DFT results

Compound  Space group  Case  Theory  Density of states within about 0.2 eV of the Fermi energy [states/eV per atom]
VS  Pnma  (001) surface, 5.7 Å film  PBE  0.872
(100)-oriented rutile-type tungsten dioxide surface  -  7.5 Å thick film  WC  0.365
CoNiSi₄  -  (100) surface slab, around 8 Å thick, {110} surface in the parent cubic setting, substitutional Ru on the outermost Co sites  PBEsol  0.450
monoclinic MoS₄Ta  Cm  atomically thin sheet, N = 2 layers  revPBE  0.443